DFT results

V3Ru2Fe2, slab cut parallel to the (0001) plane, about 12 Å thick (on the ordered crystal's own axes), with Cu for the outermost Fe
functional: GAM
remark: doubtful
work function Φ: 4.1 eV

monoclinic BaAgVTe3 (space group P21/m, no. 11)
functional: MS1
remark: doubtful: it includes the strain energy of another functional's geometry
formation energy from the elements: -0.9 eV per atom

tetragonal ordered La7In0.5Al0.5 (space group P4/mmm, no. 123), neutral In_La center (site 3 of 5), 32-atom cell
functional: HSE06
DOS near EF (about ±0.4 eV): 1.073 states/eV per atom

rhombohedral CaPd4Ga2Al (space group R-3m, no. 166)
functional: PET-MAD-S 1.6 (machine-learned potential)
cell volume per atom: 17 Å³/atom

tetragonal Co2NiAl3 (space group P4/mmm, no. 123)
functional: PBEsol
computed energy band gap: 0.0 eV

tetragonal MgZr2Al (space group I4/mmm, no. 139), neutral H_i center, 32-atom cell, from the pure elements
functional: PBEsol
defect formation enthalpy ΔHf: -0.6 eV

In8Al15GeP24 (space group R3)
functional: HSE06
unit-cell parameter a: 13.70 Å
cell parameter along the c axis: 19.64 Å

Cu, Cr_Cu center, 1 in 27
functional: r²SCAN
remark: doubtful
spin polarization near EF: -4.15 %

tetragonal Ag2HgGeTe4 (space group I-4, no. 82), Cd_Hg center, 1 in 4
functional: PBEsol
ΔE_sub: -0.4 eV

trigonal Ga4B2As3Sb3 (space group P3m1, no. 156)
functional: HSE06
computed highest occupied to lowest unoccupied eigenvalue gap: 0.035 eV

orthorhombic Y5Co2Cu (space group Fmmm, no. 69), neutral V_Cu center, 32-atom cell
functional: LDA
DOS near EF (about ±0.4 eV): 1.184 states/eV per atom

Ruddlesden-Popper K3Ni2F7, Se_F center (site 3 of 3), 1 in 14
functional: PBEsol
remark: not the ground state
ΔE_sub: 4.9 eV